When rock-salt MgSe (Fm-3m) (+1.5% biaxial strain in the (110) plane) is calculated with r2SCAN, the density is 4.114 g/cm³, the mean distance to the nearest neighbour is 2.742 Å, the shortest distance from Mg to its first shell of neighbours is 2.742 Å, the longest distance from Mg to its first shell of neighbours is 2.773 Å and the strain normal to the (110) plane is -0.767 %. In experiments on unstrained MgSe (rock salt, Fm-3m), the density is 4.2 g/cm³.
We ran HSE06 on strontium calcium gold antimonide (SrCaAuSb) (I-4m2, #119) and found that its density is 6.451 g/cm³, its mean distance to the nearest neighbour is 3.342 Å, its mean distance from Sr to its 8 nearest neighbours is 3.342 Å and its mean distance from Ca to its 8 nearest neighbours is 3.342 Å.
We ran r2SCAN on intermetallic Co2Ga3 (P-3m1, #164) and found that its density is 8.128 g/cm³, its mean distance to the nearest neighbour is 2.408 Å, its lattice constant a is 3.990 Å, its lattice constant c is 4.846 Å and its mean distance from the Ga site to its first shell of neighbours is 2.597 Å.
When sodium potassium sulfide (NaKS) (F-43m, #216) is calculated with r2SCAN, the density is 1.803 g/cm³, the mean distance to the nearest neighbour is 3.042 Å, the lattice constant a is 7.026 Å and the mean distance from the K site to its 4 nearest neighbours is 3.042 Å.
When BeS4TeZn4 (R3m, #160) is calculated with r2SCAN, the density is 4.322 g/cm³, the mean distance to the nearest neighbour is 2.298 Å, the lattice constant a is 3.847 Å, the lattice constant c is 47.35 Å and the mean distance from the Be site to its 4 nearest neighbours is 2.246 Å.
When Sc2SnSe4 (Fd-3m) is calculated with r2SCAN, the density is 4.508 g/cm³, the mean distance to the nearest neighbour is 2.741 Å, the lattice constant a is 11.56 Å and the mean distance from the Sn site to its 4 nearest neighbours is 2.797 Å.
We ran HSE06 on ordered In0.5Ga0.5AsO4 (Immm, #71) and found that its density is 6.240 g/cm³, its mean distance to the nearest neighbour is 1.852 Å, its lattice constant a is 5.872 Å, its lattice constant b is 6.231 Å, its lattice constant c is 6.727 Å and its mean distance from Ga to its 6 nearest neighbours is 2.003 Å.
When W3Te4 (P63/m) is calculated with r2SCAN, the density is 10.29 g/cm³, the mean distance to the nearest neighbour is 2.736 Å, the lattice constant a is 10.59 Å, the lattice constant c is 3.531 Å and the mean distance from the W site to its 8 nearest neighbours is 2.815 Å.
We ran r2SCAN on PdAlSb (F-43m) and found that its density is 7.068 g/cm³, its mean distance to the nearest neighbour is 2.690 Å, its lattice constant a is 6.213 Å and its mean distance from the Pd site to its 8 nearest neighbours is 2.690 Å.
We ran r2SCAN on intermetallic TiAuInGa (Pmmm, #47) and found that its density is 10.14 g/cm³, its mean distance to the nearest neighbour is 2.863 Å, its mean distance from In to its 12 nearest neighbours is 2.921 Å and its mean distance from Ga to its 12 nearest neighbours is 2.921 Å.
We ran r2SCAN on calcium scandate (CaSc2O4) (P21/m, #11) and found that its density is 3.528 g/cm³, its mean distance to the nearest neighbour is 2.115 Å, its lattice constant a is 6.091 Å, its lattice constant b is 4.090 Å, its lattice constant c is 7.508 Å and its β of the conventional cell is 102.5 °. Experiment gives CaSc2O4 (Pnma) a density of 3.89 g/cm³.
We ran r2SCAN on Zr2Co2Ag (Immm) and found that its density is 8.189 g/cm³, its mean distance to the nearest neighbour is 2.450 Å, its lattice constant a is 4.260 Å, its lattice constant b is 5.278 Å, its lattice constant c is 7.362 Å and its mean distance from the Ag site to its 4 nearest neighbours is 2.634 Å.
When BeInAlSe4 (I-4) is calculated with r2SCAN, the density is 4.563 g/cm³, the mean distance to the nearest neighbour is 2.326 Å, the lattice constant a is 5.629 Å, the lattice constant c is 10.72 Å and the mean distance from the In site to its 4 nearest neighbours is 2.601 Å.
We ran r2SCAN on Al2As5In4N (Pm, #6) and found that its density is 5.186 g/cm³, its mean distance to the nearest neighbour is 2.400 Å, its lattice constant a is 7.070 Å, its lattice constant b is 4.082 Å, its lattice constant c is 10.01 Å and its β of the conventional cell is 90.36 °.
When intermetallic MgSc2Hf (P4/mmm, #123) is calculated with r2SCAN, the density is 5.189 g/cm³, the mean distance to the nearest neighbour is 3.174 Å, the lattice constant a is 3.247 Å, the lattice constant c is 8.887 Å and the mean distance from the Hf site to its 12 nearest neighbours is 3.185 Å.
When ordered RbAl0.75Ga0.25Si0.5Ge0.5 (Imm2, #44) is calculated with r2SCAN, the density is 3.153 g/cm³, the mean distance to the nearest neighbour is 2.901 Å, the lattice constant a is 4.260 Å, the lattice constant b is 23.27 Å, the lattice constant c is 7.373 Å and the mean distance from Ga to its 3 nearest neighbours is 2.455 Å.
We ran r2SCAN on Ba3SrGe2S8 (Pm) and found that its density is 3.890 g/cm³, its mean distance to the nearest neighbour is 2.473 Å, its lattice constant a is 6.812 Å, its lattice constant b is 6.822 Å, its lattice constant c is 8.738 Å and its β of the conventional cell is 108.7 °.
We ran r2SCAN on intermetallic Hf2Zr3Ga (P4/mmm, #123) and found that its density is 8.951 g/cm³, its mean distance to the nearest neighbour is 3.056 Å, its lattice constant a is 3.199 Å, its lattice constant c is 12.70 Å and its mean distance from the Ga site to its 12 nearest neighbours is 3.025 Å.
When MgSb4O8 (P-1) is calculated with r2SCAN, the density is 5.660 g/cm³, the mean distance to the nearest neighbour is 2.037 Å, the lattice constant a is 6.031 Å, the lattice constant b is 6.047 Å, the lattice constant c is 6.491 Å and the mean distance from the Sb site to its 6 nearest neighbours is 2.288 Å.
We ran r2SCAN on Cu2SiSe3 (Imm2) and found that its density is 5.239 g/cm³, its mean distance to the nearest neighbour is 2.327 Å, its lattice constant a is 3.888 Å, its lattice constant b is 11.55 Å, its lattice constant c is 5.536 Å and its mean distance from the Se site to its 4 nearest neighbours is 2.380 Å. Measurements on Cu2SiSe3 (β, monoclinic, Cc) find a density of 5.15 g/cm³.
When WMo6 (R-3m) is calculated with r2SCAN, the density is 11.49 g/cm³, the mean distance to the nearest neighbour is 2.730 Å, the lattice constant a is 4.460 Å, the lattice constant c is 19.11 Å and the mean distance from the W site to its 8 nearest neighbours is 2.731 Å.
When Ca2OS (R-3m, #166) is calculated with r2SCAN, the density is 2.926 g/cm³, the mean distance to the nearest neighbour is 2.575 Å, the lattice constant a is 3.701 Å, the lattice constant c is 18.40 Å and the mean distance from the Ca site to its 6 nearest neighbours is 2.635 Å.
We ran r2SCAN on B3N2Sb (P3m1, #156) and found that its density is 4.903 g/cm³, its mean distance to the nearest neighbour is 1.695 Å, its lattice constant a is 2.706 Å, its lattice constant c is 9.729 Å and its mean distance from the Sb site to its 4 nearest neighbours is 2.627 Å.
We ran r2SCAN on AlAs2Ga2Sb5 (R3m, #160) and found that its density is 4.897 g/cm³, its mean distance to the nearest neighbour is 2.669 Å, its lattice constant a is 4.283 Å, its lattice constant c is 59.23 Å and its mean distance from the As site to its 4 nearest neighbours is 2.890 Å.